C$_{18}$H$_{14}$O$_2$Se$_2$ [P$\bar{1}$, #2] (pressurized to 4 GPa) was studied in rVV10, where its theoretical band gap E$_g$ equals 0.36 eV.
Cu$_3$Ta [P$\bar{6}$m2, #187] was studied in PBEsol, where its theoretical band gap E$_g$ equals 0.00 eV.